## low-density amorphous InGaZnO4 (5.53 g/cm³), O atom (bonded to 3 In and 1 Zn; to 3 In without the defect; 2.91 Å from the defect) at an O vacancy (charge 0; the missing O was bonded to 1 In, 1 Ga and 1 Zn; nearest metals Zn at 2.2 Å, In at 2.2 Å, Ga at 2.6 Å, Zn at 3.2 Å and Zn at 3.3 Å)
DFT-r2SCAN results
remark: such values missed their lab check; a learned potential made the glass; it may ionize in a larger cell
¹⁷O quadrupole coupling C_Q (eQV_zz/h): 3.18 MHz
EFG tensor asymmetry: 0.76